According to PBEsol, RhPSe (P2₁3) has a shear modulus (Hill average) of 101.6 GPa, a Young's modulus (Hill average) of 254.0 GPa, an elastic constant C11 of 354.3 GPa, an elastic constant C12 of 77.02 GPa and an elastic constant C44 of 82.32 GPa.
At the PET-OMat-S (machine-learned potential) level, TiRh₂Ge₂ (I4/mmm) shows a shear modulus (Hill average) of 26.83 GPa, a Young's modulus (Hill average) of 75.91 GPa, an elastic constant C11 of 183.9 GPa, an elastic constant C12 of 122.0 GPa, an elastic constant C13 of 119.0 GPa and an elastic constant C33 of 256.3 GPa.